First-principles data

Task: estimate the PBE0-D3(BJ)/SMD//B3LYP-D4 with 12 explicit outer waters result for the reaction [Zn(C<sub>6</sub>H<sub>5</sub>O<sub>2</sub>)(H<sub>2</sub>O)<sub>4</sub>]⁺(aq) ⇌ [Zn(C<sub>6</sub>H<sub>4</sub>O<sub>2</sub>)(H<sub>2</sub>O)<sub>4</sub>](aq) + H⁺(aq) (ligand, in any protonation state: catecholate) (remark: the same calculation in ωB97M-V/SMD missed its lab check; the method's mean absolute error on like measurements is 2.2 log units).
Answer: acid ionization constant (pK_a) at 25 °C 7.4

Task: estimate the r2SCAN-D4/SMD//B3LYP-D4 with 12 explicit outer waters result for H⁺ dissociation from aqueous [Ge(C<sub>3</sub>H<sub>2</sub>O<sub>4</sub>)(OH)<sub>3</sub>(H<sub>2</sub>O)]⁻ to form [Ge(C<sub>3</sub>H<sub>2</sub>O<sub>4</sub>)(OH)<sub>4</sub>]²⁻ (ligand, in any protonation state: malonate) (remark: the same calculation in ωB97M-V/SMD missed its lab check; the method's mean absolute error on like measurements is 2.6 log units; a species often fell apart among outer waters).
Answer: acid ionization constant (pK_a) at 25 °C 6.3